Simulation summary

1. OH-covered m-HfO2(-111) (terminal hydroxyls: 2.3 nm⁻², bridging hydroxyls: 2.3 nm⁻²), tricarbonyl(trimethylenemethane)ruthenium adsorbed on a full inhibitor layer of (dimethylamino)trimethylsilane (bound by SiMe3(NMe2) + H* → SiC3H9* + C2H7N; 3.1 per nm²), less one molecule per cell,, slab cell with a surface area of 1.31 nm²: transition-state theory on r2SCAN+rVV10 (remark: not checked against measurements; the reference layer relaxed to a lower form; with estimated vibrations) log10 of the molecular desorption rate constant in s⁻¹ at 150 °C 11.9
2. TiN(100) (clean surface), reaction Ru(chd)(CO)3 → Ru(chd)(CO)2* + CO* (Ru(chd)(CO)3 = tricarbonyl(1,3-cyclohexadiene)ruthenium) at a full inhibitor layer of 3-hexyne (bound by hexyne → C6H9* + ½ H2; 2.8 per nm²), 1.78 nm² surface unit cell, gas-phase pressure of 10 Pa: transition-state theory on r2SCAN+rVV10 (remark: not checked against measurements; from a constrained structure, not a true saddle; the product can fall back, so it assumes a further step that takes 1 s; with estimated vibrations) log10 of the site-normalized net reaction rate in s⁻¹ at 150 °C, with competing channels neglected -21.7, log10 of the site-normalized net reaction rate in s⁻¹ at 250 °C, with competing channels neglected -20.5, log10 of the site-normalized net reaction rate in s⁻¹ at 350 °C, with competing channels neglected -19.7
3. pristine Cu(111), reaction C2H5S* → C2H5* + S* at a full inhibitor layer of diethyl disulfide (bound by Et2S2 → 2 C2H5S*; 2.7 per nm²), slab cell with a surface area of 1.48 nm²: r2SCAN+rVV10 (remark: this method missed its lab check on layers' densities and losses) reaction barrier 1.16 eV
4. product state of O-H* + Ru(cymene)(chd) → O-Ru(cymene)(chd·H)* on amorphous SiO2 with 4.1 OH per nm², reaction Ru(cymene)(chd·H)* + H2 → RuH(cymene)(chd·H)* + H* (with that H on an atom that held the fragment), slab cell with a surface area of 1.45 nm²: ωB97M-V//r2SCAN+rVV10 (remark: not checked against measurements; a lower path may exist; one patch of a glass that a learned potential made; the precursor's own reaction is doubtful; the slab has a lower form) activation barrier from the adsorbed state 1.19 eV, transition-state energy relative to the separated reactants 1.00 eV
5. pristine W(110), reaction [C4H7O]* + Mo(cht)(CO)3 → [C4H7O]Mo(cht)(CO)2* + CO (Mo(cht)(CO)3 = tricarbonyl(cycloheptatriene)molybdenum) at a full inhibitor layer of butanal (bound by butanal → C4H7O* + ½ H2; 4.0 per nm²), less one molecule per cell,, slab cell with a surface area of 1.48 nm²: r2SCAN+rVV10 (remark: a spectator ligand has slipped on or left its metal; an unconfirmed saddle) d(Mo–O) of the reacting pair at the TS 2.18 Å, d(Mo–C) of the reacting pair at the TS 2.91 Å
6. bare Ru(0001), reaction Cu(hfac)2 → C10HCuF12O4* + H* (by C-H scission; Cu(hfac)2 = bis(hexafluoroacetylacetonato)copper) at a full inhibitor layer of (dimethylamino)trimethylsilane (bound by SiMe3(NMe2) → SiC5H14N* + ½ H2; 1.9 per nm²), 1.57 nm² cell, gas at 10 Pa: transition-state theory on rev-vdW-DF2//r2SCAN+rVV10 (remark: not checked against measurements; an unconfirmed saddle; the inhibitors move aside, over an unknown barrier; with estimated vibrations) log10 of the reverse rate constant in s⁻¹ at 250 °C 7.0, log10 of the reaction probability per surface collision at 250 °C -4.8